Computed values

## C28H32NiP2S2 (space group P-1)
r2SCAN+rVV10 results
occupation n_3p per S atom: 4.5
occupied S 3p band centre relative to the VBM: -2.71 eV